| crystal | space group | case | theory | remark | result |
|---|---|---|---|---|---|
| monoclinic hafnium(IV) oxide | P2$_{1}$/c | carbon–lanthanum defect pair (CO–LaHf), oxygen site having 3 hafnium neighbours, mean distance 2.08 Å, excess of spin-up over spin-down worth 0 μB at charge +3 and 1 μB at charge +2 | hybrid DFT (HSE06) | it has rearranged away from the named sites | mass-weighted displacement ΔQ between charge states +3 and +2 2.70 amu^½ Å; largest single-atom relaxation between charge states +3 and +2 0.20 Å |
| A-type lanthanum sesquioxide | - | chromium atom occupying a lanthanum lattice site (CrLa), overall spin moment 3 μB when the defect charge is 0, 4 μB when it is -1 | DD-r2SCAN | - | mass-weighted displacement ΔQ between charge states 0 and -1 9.09 amu^½ Å; largest single-atom relaxation between charge states 0 and -1 0.89 Å |
| alpha-quartz SiO2 | P3221 | C on O's site next to interstitial Cu, net spin 1 μB at charge +2 and 2 μB at charge +1 | DD-r2SCAN | may be a broken-symmetry spin state; the spin is unsure | mass-weighted displacement ΔQ between charge states +2 and +1 6.38 amu^½ Å; largest single-atom relaxation between charge states +2 and +1 0.73 Å |
| wurtzite zinc monoxide | P6$_{3}$mc | ruthenium atom occupying a zinc lattice site (RuZn), overall spin moment 1 μB when the defect charge is +3, 0 μB when it is +2 | hybrid DFT (HSE06) | - | mass-weighted displacement ΔQ between charge states +3 and +2 2.34 amu^½ Å; largest single-atom relaxation between charge states +3 and +2 0.16 Å |